Calculated properties

## Au₂PbP₂ (space group Cmcm, No. 63), point defect Vac_Au (q = 0) (2-fold site), 30-atom cell, from the pure elements
PBEsol results
energy of formation: 1.1 eV

## rocksalt ScN (space group Fm3̄m, No. 225), (001) surface, 15.8 Å film
LAK results
EA: 3.4 eV

## CdZn₂S₂Se (space group Imm2, No. 44), (100) surface, 7.9 Å film
Stillinger-Weber (force field) results
surface formation energy: 1.0 J/m^2

## InBi (space group P4/nmm)
WC results
density of electronic states g(E) within roughly 0.2 eV on either side of the Fermi level: 0.295 states/eV per atom
average electron speed at the Fermi level: 6.425 10⁵ m/s